{"compound": "NH3 adsorbed on Ru(0001)", "system": "supercell area of 1.02 nm²", "method": "RPBE//rev-vdW-DF2", "average adsorption energy per adsorbate at a coverage of 1.0 nm⁻² (negative if bound) [eV]": -0.64, "average adsorption energy per adsorbate at a coverage of 2.0 nm⁻² (negative if bound) [eV]": -0.57, "average adsorption energy per adsorbate at a coverage of 2.9 nm⁻² (negative if bound) [eV]": -0.50, "average adsorption energy per adsorbate at a coverage of 3.9 nm⁻² (negative if bound) [eV]": -0.44, "average adsorption energy per adsorbate at a coverage of 4.9 nm⁻² (negative if bound) [eV]": -0.30, "average adsorption energy per adsorbate at a coverage of 5.9 nm⁻² (negative if bound) [eV]": -0.21}